First-principles data

Q: What does DFT (LDA) give for the ruthenium nickel silicide RuNiSi₄ in R-3m (remark: doubtful: it includes the strain energy of another functional's geometry)?
A: The formation energy is -0.40 eV/atom.

Q: What does DFT (LDA) give for PbZrO3 in Pnma (remark: doubtful: it includes the strain energy of another functional's geometry)?
A: The formation energy is -2.79 eV/atom.

Q: What does MACE-MPA-0 (machine-learned potential) give for BaSrSb in Imm2?
A: The formation energy is -0.84 eV/atom.

Q: What does PET-OMat-S (machine-learned potential) give for Au₂In intermetallic in P6₃/mmc?
A: The formation energy is -0.10 eV/atom.

Q: What does DFT (r2SCAN) give for the tin lead silicide SnPbSi in P3m1?
A: The formation energy is 0.25 eV/atom.

Q: What does DFT (PBE) give for the silver copper aluminum sulfide AgCuAl₂S₄ in I-4?
A: The formation energy is -0.78 eV/atom.

Task: estimate the MACE-MPA-0 (machine-learned potential) result for the barium lanthanum gold oxide Ba₂LaAu₃O₇ in Pmmm.
Answer: formation energy -1.63 eV/atom

Task: estimate the MACE-MPA-0 (machine-learned potential) result for the niobium tin oxide NbSnO₄ in P2/c.
Answer: formation energy -2.21 eV/atom

Q: What does DFT (PBEsol) give for LaSbFe₂O₆ in R3 (remark: doubtful: it includes the strain energy of another functional's geometry)?
A: The formation energy is -1.85 eV/atom.

Q: What does DFT (PBE) give for Sr2TiCoO6 in P4/mmm (remark: doubtful: it includes the strain energy of another functional's geometry)?
A: The formation energy is -2.42 eV/atom.

Q: What does PET-OMat-S (machine-learned potential) give for the strontium zirconium zinc antimonide SrZrZn₄Sb₄ in P2/m?
A: The formation energy is -0.26 eV/atom.

Q: What does MACE-MPA-0 (machine-learned potential) give for AuAg3In2 in P-6m2?
A: The formation energy is -0.07 eV/atom.

Q: What does DFT (PBE) give for the magnesium copper fluoride MgCuF₄ in Cmmm (remark: doubtful: it includes the strain energy of another functional's geometry)?
A: The formation energy is -2.47 eV/atom.

Q: What does vdW-DF give for the hafnium zirconium chromium nitride Hf₂ZrCr₂N₅ in I4/mmm (remark: doubtful: it includes the strain energy of another functional's geometry)?
A: The formation energy is -1.41 eV/atom.

Task: estimate the DFT (PBEsol) result for Mg2LaNi9 in R-3m.
Answer: formation energy -0.24 eV/atom

Task: estimate the DFT (PBE) result for InGa₇P₅As₃ in Cm.
Answer: formation energy -0.36 eV/atom

Task: estimate the DFT (LDA) result for the beryllium bismuth iodide Be₂BiI in P3m1.
Answer: formation energy 0.15 eV/atom

Q: What does DFT (PBEsol) give for the niobium tungsten molybdenum silicide Nb₂WMoSi₈ in Cmm2?
A: The formation energy is -0.54 eV/atom.

Task: estimate the WC result for PbZnSSe in Pmm2 (remark: doubtful: it includes the strain energy of another functional's geometry).
Answer: formation energy -0.41 eV/atom

Experiment gives ZnSiO3 (phase not stated) a formation enthalpy of -1232 kJ/mol (298 K).
Task: estimate the RPBE result for zinc metasilicate in Imm2 (space group Cm before optimization) (remark: doubtful: it includes the strain energy of another functional's geometry).
Answer: formation energy -1.83 eV/atom

Q: What does PBE+D3(BJ) give for the tantalum rhenium molybdenum sulfide Ta₂ReMoS₈ in Pmm2?
A: The formation energy is -0.94 eV/atom.

Task: estimate the r2SCAN+rVV10 result for Zn₂SSe in Amm2.
Answer: formation energy -0.54 eV/atom

Q: What does MACE-MPA-0+D3(BJ) (machine-learned potential) give for Bi₃SbTe₆ in R-3m?
A: The formation energy is -0.23 eV/atom.

Task: estimate the PET-OMat-S (machine-learned potential) result for Ru2NiCu in Cm.
Answer: formation energy 0.21 eV/atom